- a-SiO$_{2}$ with 4.1 surface OH sites per nm², band of the bend of OH bonded to Si (mixed with the motion of the slab's own bonds; the 3rd highest in wavenumber of 3 such; one mode per cell) at the reacting site before the step O-H* + Si(nPr)(OMe)3 → O-Si(nPr)(OMe)2* + MeOH, A$_{cell}$ = 1.5 nm²: DFT (PBEsol) (remark: such values missed their lab check in r2SCAN+rVV10; one small patch, and a learned potential made the glass; less sure, as it couples to atoms that were held) harmonic frequency 812 cm^-1